Task: estimate the HSE06 result for F on O's site in CdPtGeO5 (C2/c) (site 4e at 0 0.09 0.25).
Answer: transition level above valence band (+1/0) 1.75 eV, transition level below conduction band (+1/0) 0.61 eV, transition level above valence band (0/-1) 1.79 eV and transition level below conduction band (0/-1) 0.57 eV

Q: What does r2SCAN with HSE06 band edges give for a Ni<sub>Ag</sub> center in AgKO (I4/mmm, #139)?
A: The transition level above valence band (+1/0) is 1.05 eV and the transition level below conduction band (+1/0) is 1.89 eV.

Task: estimate the r2SCAN with HSE06 band edges result for a S<sub>i</sub> center in NiAgSbS<sub>3</sub> (P2<sub>1</sub>2<sub>1</sub>2<sub>1</sub>, #19) (in the growth that favours it most) (remark: further charges may be stable).
Answer: formation energy with Fermi level in mid gap 1.45 eV

Task: estimate the HSE06 result for the (110) face of AlGa<sub>3</sub>Sb<sub>4</sub> (P-43m, #215) (GaAlSb<sub>2</sub> termination above Ga<sub>2</sub>Sb<sub>2</sub>, from the bulk band edges).
Answer: electron affinity 3.83 eV

Q: What does r²SCAN give for the (110) surface of NiPtSb4 (P2/m) (ending in 2 Sb over NiPt)?
A: The surface energy is 0.66 J/m2.

Q: What does r2SCAN+rVV10 give for CaZn<sub>2</sub>B<sub>2</sub>O<sub>6</sub> (P-3, #147)?
A: The exfoliation energy is 24.2 meV/Å², the exfoliation energy is 49 meV/atom, the exfoliation energy from a better stacking is 48.5 meV/Å² and the layer ionisation energy is 6.39 eV.

Task: estimate the HSE06 result for Al on Zr's site next to Si on Hf's site in HfZrO4 (Pc) (an ordered alloy) (remark: some electrons of Al_Zr–Si_Hf(-3) may be the host's own; shallow levels aren't counted).
Answer: lowest stable charge -3 e

Task: estimate the r2SCAN with HSE06 band edges result for interstitial H in Y4Al2O9 (P21/c) (in the growth that favours it most).
Answer: formation energy with Fermi level at valence band top (charge +1) -2.36 eV and formation energy with Fermi level at valence band top (charge -1) 5.45 eV